crystal & symmetry & system & theory & remark & result \\
\hline
L21 ZrAu2In & - & neutral Zr-on-In antisite defect (ZrIn), 32-atom supercell, referenced to the pure elements & r2SCAN+D3(BJ)-ATM & - & ΔEf 0.09 eV \\
YbAu2 & I4/mmm, #139 & (110) facet, d_slab = 7.8 Å & hybrid DFT (HSE06) & doubtful & electronic density of states near the Fermi level (within about 0.2 eV) 0.273 states/eV per atom \\
Y2Pd2Ga & P4/mbm, #127 & (101) facet, d_slab = 11.5 Å & DFT (r2SCAN) & - & vacuum work function 3.16 eV \\
La2Rh3Al & R-3m, #166 & neutral H interstitial (H_i), periodic cell with 24 atoms & DFT (r2SCAN) & - & electronic density of states near the Fermi level (within about 0.4 eV) 0.414 states/eV per atom \\
TiAl3 & - & (111) film, about 11 Å thick, with Ir for the outermost Al & PBEsol+DMFT & - & calculated energy gap 0.00 eV \\
CrAu12In3 & P4/mmm, #123 & Ag at the In position (AgIn) (site 1 of 2), sublattice concentration 1/6 & SOGGA & doubtful: it includes the strain energy of another functional's geometry & substitutional energy 0.25 eV \\
Sr2OPo & P4/nmm, #129 & - & DFT (r2SCAN) & - & effective mass of electrons 0.34 mₑ \\
ordered Fe6GaSi0.5Ge0.5 & I4/mmm, #139 & - & DFT (PBEsol) & - & net magnetization 1.37 μ_B/atom \\
GdCu2Si2 & I4/mmm, #139 & (100) facet, d_slab = 5.9 Å & DFT (r2SCAN) & - & degree of spin polarisation around EF 24.18 %; maximum atom-resolved spin moment 6.939 Bohr magnetons \\
MoReS2Te2 & Imm2, #44 & (110) facet, d_slab = 10.0 Å & DFT (r2SCAN) & - & ionisation energy 4.65 eV \\
FeSb2 & Pnnm & (010) surface, 6.4 Å film & DFT (PBEsol) & - & vacuum work function 4.70 eV \\
In6As5Sb & P-1 & Se substituting for As (site 2 of 3), 1 in 10 & DFT (LDA) & - & electronic density of states near the Fermi level (within about 0.4 eV) 0.459 states/eV per atom \\